Calculated properties

Compound	Space group	System	Functional	Remark	Result
Re3Os	Pm-3n, #223	-	DFT-PBE	-	density of states N(E) averaged over approximately EF ± 0.2 eV 0.798 states/eV per atom
HfZrCSi	P4/mmm, #123	-	DFT-r2SCAN	without LO-TO splitting	highest-frequency Γ mode without LO–TO splitting 467 cm^-1
Sc3AgN	Pm-3m	-	DFT-PBEsol	-	bulk elastic modulus 115 GPa
MgZnO2	R-3m, #166	+1.5% biaxial strain parallel to (11-20), zero out-of-plane strain	DFT-PBEsol	-	nearest-neighbor distance averaged over all atoms 2.128 Å; minimum first-shell distance around Zn 2.155 Å; distance from Zn to its farthest first-shell neighbor 2.175 Å